| Compound | System | Theory | Volume/cation [Å3] |
|---|---|---|---|
| zb-AlN:Ga,Y with Ga on 4.17% and Y on 4.17% of cation sites | stress-free, Al$_{44}$Ga$_{2}$Y$_{2}$N$_{48}$ SQS supercell, one configuration | r2SCAN+rVV10 | 21.40 |